First-principles data

At the GFN1-xTB (tight binding) level, B$_4$P$_2$AsSb (Amm2) shows a lowest optical phonon at the zone centre (negative if imaginary) of 94.23 cm⁻¹.

At the MACE-MPA-0+D3(BJ) (machine-learned potential) level, Sr$_2$ScAgO$_4$ (P4/mmm) shows a lowest optical phonon at the zone centre (negative if imaginary) of 57.72 cm⁻¹.

At the TM level, Al2PSb (Pmc21) shows a volume of 24.2 Å³/atom.

At the PET-MAD-S 1.6 (machine-learned potential) level, CsRbK$_2$S$_2$ (P4mm) shows an energy of formation of -1.26 eV/atom.

According to HSE, SrZrN$_2$ (R-3m) ((0001) plane strained biaxially by +1.2%) has a volume of 14.7 Å³/atom.

At the GGA-PBEsol level, NiAgIn$_4$ (P4/mmm) shows a bulk modulus of 75 GPa.

According to rev-vdW-DF2, PtSeSO$_8$ (Cm) ((010) plane strained biaxially by -0.8%) has a volume of 13.9 Å³/atom.

According to SG4, Sc$_2$CuIn (P4/mmm) has a bulk modulus of 84 GPa.